| Compound | Space group | Method | Result | measured |
|---|---|---|---|---|
| pyrochlore Hf2La2O7 | Fd-3m | hybrid DFT (HSE06) | calculated least direct gap 5.95 eV; calculated band gap with spin-orbit coupling 5.87 eV; density 7.95 g/cm³; energy above competing phases -66 meV/atom | density = 7.84 g/cm³ (pyrochlore); Hf2La2O7 (Fd-3m): band gap = 5.6 eV (film, photoconductivity) |
| Ca3TeO6 | R-3 | hybrid DFT (HSE06) | calculated least direct gap 5.26 eV; calculated band gap with spin-orbit coupling 4.96 eV | - |
| As8Te3S9 | P-1 | HSE06+D3 | calculated least direct gap 1.14 eV; calculated band gap with spin-orbit coupling 1.00 eV; density 4.70 g/cm³; energy above competing phases 65 meV/atom | - |
| Ga2Ca3Si3O12 | Ia-3d | hybrid DFT (HSE06) | calculated least direct gap 6.44 eV | - |
| Cd3SeS2 | Fdd2 | hybrid DFT (HSE06) | calculated least direct gap 1.86 eV; calculated band gap with spin-orbit coupling 1.79 eV | - |
| Ba7VO2(O2)7 | Cm | PBE0 | calculated least direct gap 3.91 eV; density 5.32 g/cm³; energy above competing phases 231 meV/atom | - |
| K3V5O14 | P31m | hybrid DFT (HSE06) | calculated least direct gap 3.61 eV | - |
| Ta2Ba4O9 | P321 | hybrid DFT (HSE06) | calculated least direct gap 5.72 eV; calculated band gap with spin-orbit coupling 5.64 eV; density 6.75 g/cm³; energy above competing phases -50 meV/atom | - |
| MgTeO4 | P21/c | HSE06+D3 | calculated least direct gap 3.61 eV; calculated band gap with spin-orbit coupling 3.62 eV; density 5.52 g/cm³; energy above competing phases -53 meV/atom | - |
| Sr3Al3N5 | P-1 | hybrid DFT (HSE06) | calculated least direct gap 3.55 eV; calculated band gap with spin-orbit coupling 3.34 eV | - |
| Cu2Al2Te3Se | C2 | hybrid DFT (HSE06) | calculated least direct gap 2.04 eV; calculated band gap with spin-orbit coupling 1.88 eV | - |
| BiCaO3 | P21/c | hybrid DFT (HSE06) | calculated least direct gap 2.25 eV; calculated band gap with spin-orbit coupling 1.45 eV | - |
| In5Lu6LaO18 | Cm | r²SCANh | calculated least direct gap 3.43 eV; calculated band gap with spin-orbit coupling 3.15 eV; density 8.20 g/cm³; energy above competing phases 75 meV/atom | - |
| In3AsS2 | Pmma | hybrid DFT (HSE06) | calculated least direct gap 1.21 eV; calculated band gap with spin-orbit coupling 1.20 eV | - |
| Zr4Sr4O11 | Pm | hybrid DFT (HSE06) | calculated least direct gap 0.83 eV | - |
| Ti3Sc4O12 | R-3 | hybrid DFT (HSE06) | calculated least direct gap 4.27 eV | - |